Calculated properties

At the LAK on r2SCAN geometries level, an O atom (bonded to 1 In, 1 Ga and 1 Zn; to 2 In, 1 Ga and 1 Zn without the defect; 2.34 Å from the defect) at an O vacancy holding one H (charge +1; as H on metal; the missing O was bonded to 1 In, 1 Ga and 2 Zn; nearest metals Ga at 1.9 Å, In at 2.3 Å, Zn at 2.6 Å, Zn at 3.1 Å and In at 3.6 Å) in amorphous InGaZnO4 (remark: such values missed their lab check; a learned potential made the glass; includes a lasting rearrangement of the glass) shows an electric quadrupole coupling constant C_Q of the O-17 nucleus of 5.32 MHz.